Computed values

crystal & symmetry & functional & a-axis lattice constant [angstrom] & b lattice parameter [angstrom] & c-axis lattice parameter [angstrom] \\
\hline
monoclinic Co$_{3}$Ir$_{4}$Fe & No. 12 & DFT-r2SCAN & 5.351 & 5.353 & 7.750 \\